{"formula": "Y-doped Σ9 (221)[1-10] symmetric tilt grain boundary of fcc Cu", "case": "solute swapped for a Cu atom 2.2 Å from the plane of the boundary, one per 0.77 nm² of boundary area", "xc": "r2SCAN", "remark": "this method missed its lab check", "segregation energy from a substitutional site in bulk Cu (negative if bound) [eV]": -0.49}